DFT results

rSCAN predicts that Zr₂Ti₂CrN₅ (space group Immm, no. 71) (+4.5% uniaxial strain along [100]) has a net moment of 0.30 μB per atom.
RPBE predicts that L21 MnRu₂Si (+3% biaxial strain in the (001) plane, other dimensions held) has a net moment of 0.76 μB per atom.
PBE gives FeB (space group Pnma) a net moment of 0.60 μB per atom. In the lab, it shows a saturation moment per atom of 0.56 μB (extrapolated to 0 K).
revPBE gives SrVBi2 (space group I4/mmm) (-1% biaxial strain in the (001) plane) a net moment of 0.74 μB per atom.
WC gives MgMn₂O₄ (space group Cmc2₁, no. 36) a net moment of 0.00 μB per atom. When MgMn2O4 (phase not stated) is measured, the saturation moment per atom is 0.029 μB (4.2 K, approximate).
PBEsol predicts that Sr₂MnAlO₆ (space group P4/mmm, no. 123) has a net moment of 0.23 μB per atom.
PBE predicts that Co₄OsN₄ (space group P-43m, no. 215) (on the lattice of Mg4OsN4) (remark: doubtful) has a net moment of 0.81 μB per atom.
r²SCAN gives Na2TiCr2O7 (space group Fmmm) a net moment of 0.33 μB per atom.
PBE predicts that Ca₁₁Zn₄Fe₂As₁₂ (space group C2/m, no. 12) has a net moment of 0.00 μB per atom.
PBE predicts that γ′-TiCo₃ has a net moment of 0.69 μB per atom.
optB88-vdW gives MoVS₃Se (space group P3m1, no. 156) (+1.5% uniaxial strain along [1-100]) a net moment of 0.14 μB per atom.
PBEsol gives Be3CoO4 (space group I-42m) a net moment of 0.38 μB per atom.
r²SCAN predicts that ZnBi₂MnO₆ (space group R3, no. 146) has a net moment of 0.30 μB per atom.
TASK gives Re₂Se₄Cl₅ (space group P1, no. 1) a net moment of 0.09 μB per atom.
r²SCAN gives Li₂Ti₇Cr₂O₁₉ (space group C2/m, no. 12) a net moment of 0.00 μB per atom.
TPSS gives rock-salt NiO (+1.5% biaxial strain in the (001) plane) (remark: not the ground state) a net moment of 0.97 μB per atom.
PBE+U predicts that Gd₃Au₆Ga₂ (space group Im-3m, no. 229) has a net moment of 2.06 μB per atom.
PBE gives ilmenite TiFeO3 (space group R-3) (+3% biaxial strain in the (0001) plane, other dimensions held) a net moment of 0.80 μB per atom.
PBEsol predicts that FeCoPd (space group P3m1, no. 156) (-2% uniaxial strain along [0001]) has a net moment of 1.57 μB per atom.
PBEsol predicts that Ca₂ZrRuO₆ (space group Fm-3m, no. 225) has a net moment of 0.20 μB per atom.
PBE+U gives BaSr₂Ni₆O₁₂ (space group P-6, no. 174) a net moment of 0.29 μB per atom.
PBE+U predicts that AgCoFeF₆ (space group P4₂nm, no. 102) has a net moment of 0.22 μB per atom.
LDA predicts that cubic Ni₄N has a net moment of 0.24 μB per atom.
PBE predicts that Fe₂CoNi (space group Pmmm, no. 47) has a net moment of 1.78 μB per atom.